At the DD-PBE0 level, triclinic C2BrNO (#2) shows a calculated bandgap energy of 6.93 eV.
According to HSE06, tetragonal AlB2P2As (#119) has a calculated bandgap energy of 1.35 eV.
According to RS-DDH+SOC, hafnon (HfSiO4) (-3% strain applied along the [110] axis) has a calculated bandgap energy of 8.12 eV. In the lab, unstrained HfSiO4 (amorphous) shows a band gap of 6.0 eV.
According to PBEsol, Sr2PdAl (R3m) has a calculated bandgap energy of 0.00 eV.